Computed values

r²SCAN gives a niobium-on-gallium substitution (Nb_Ga) in zinc blende GaAs (space group F-43m, no. 216) (neutral, 2 unpaired electrons) a Nb-As bond length (4 nearest As atoms) of 2.54 Å and a stretching force constant between niobium and each of its 4 nearest arsenic atoms of 8.4 eV/Å².